{"compound": "Zr₃S₂Se₄", "system": "V_Zr⁰ center (next to 4 S and 2 Se) in a sheet, 27-atom simulation cell", "method": "PBEsol", "remark": "doubtful", "ionization potential (IP) [eV]": 6.1}
{"compound": "Re2SSeTe2", "system": "Po substituting for S in a sheet, 1 in 6", "method": "PBEsol", "remark": "doubtful: the cell isn't fully relaxed", "ionization potential (IP) [eV]": 5.0}